DFT results

formula; space group; case; method; ΔE relative to the P-6m2 ordered structure (50% unlike pairs) [meV per atom]
AuCdSn2 intermetallic; P-6m2; P-6m2 order with 75% unlike pairs; PET-OMAD-S (machine-learned potential); -15.11